trigonal SrGeF6 (P312, trigonal) was studied in GAM, where its mean atomic volume equals 16.0 Å³/atom.